[r2SCAN+rVV10] AlHMe2 adsorbed on bare NiAl(110), coverage 1.08 per nm², intact (remark: partly dissociated, with a bond stretched by over 18%): shortest bond from adsorbate Al to surface Ni = 2.52 Å, shortest bond from adsorbate H to surface Ni = 1.52 Å, largest change in Al-H bond length on adsorption = 0.330 Å, largest change in Al-C bond length on adsorption = 0.032 Å